Calculated properties

Q: What does r2SCAN+rVV10 on r2SCAN geometries give for nickel interstitial in amorphous Y2O3 (+2 charge state, Fermi level at the middle of the gap, averaged over supercells using the most stable site in each) (remark: not checked against measurements; a learned potential made the glass; the glass settled further in some cells)?
A: The solution energy relative to bulk Ni is 1.17 eV and the solution energy relative to a free nickel atom is -3.68 eV.

Task: estimate the LAK on r2SCAN geometries result for an O atom (bonded to 3 In; to 4 In without the defect; 3.22 Å from the defect) at an O vacancy holding two H (charge +2; as one H on metal and a hydroxyl; the missing O was bonded to 1 In, 2 Ga and 1 Zn; nearest metals Ga at 1.7 Å, Zn at 2.0 Å, In at 2.2 Å, Ga at 2.9 Å and In at 3.8 Å) in amorphous indium gallium zinc oxide with an atomic ratio of In:Ga:Zn = 2:1:1 (remark: such values missed their lab check; a learned potential made the glass).
Answer: oxygen-17 quadrupolar coupling C_Q 2.05 MHz

Q: What does binary-encounter-Bethe (BEB) theory on G0W0 levels//ωB97X-D3(BJ) give for gaseous WCl5(NCMe) (name: (acetonitrile)pentachlorotungsten) (remark: not checked against measurements)?
A: The electron-impact total ionization cross section (TICS) at 70 eV is 29.9 Å², the electron-impact total ionization cross section (TICS) at 100 eV is 28.6 Å², the electron-impact total ionization cross section (TICS) at 200 eV is 22.1 Å², the electron-impact total ionization cross section (TICS) at 500 eV is 12.7 Å² and the electron-impact total ionization cross section (TICS) at 1000 eV is 7.66 Å².

Task: estimate the r²SCAN result for S on O's site next to S on O's site in monoclinic HfO2 [P21/c] (charge 0, on the O site with 3 Hf at 2.04 to 2.14 Å) (remark: such values missed their lab check).
Answer: initial-state ΔBE(O 1s) vs. defect-free crystal (single atom at r = 2.4 Å from defect center) -0.14 eV, initial-state ΔBE(O 1s) vs. defect-free crystal (single atom at r = 2.6 Å from defect center) -0.03 eV, initial-state ΔBE(O 1s) vs. defect-free crystal (single atom at r = 3.0 Å from defect center) 0.19 eV, initial-state ΔBE(O 1s) vs. defect-free crystal (single atom at r = 3.4 Å from defect center) 0.10 eV, initial-state ΔBE(O 1s) vs. defect-free crystal (single atom at r = 3.7 Å from defect center) 0.28 eV and average initial-state O 1s core-level shift (CLS, binding-energy scale) from pristine bulk for 2 atoms in the shell 3.8 Å from the defect center, lower in value of the shell's 2 environments -0.16 eV